Formula  Case  Method  Ru-Br distance (additional bond between the two reactants) [Å]  Ru-Br Mayer bond order (additional bond between the two reactants)  Total Hirshfeld charge on the first reactant's atoms [e]  Net spin population on the first reactant's atoms
reactant complex of the gas-phase abstraction Ru(chd)(CO)3 + Br → Ru(cyclo[CH2CHCHCHCHCH])(CO)3 + HBr  doublet; chd: 1,3-cyclohexadiene  ωB97X-V  2.53  0.82  0.32  0.95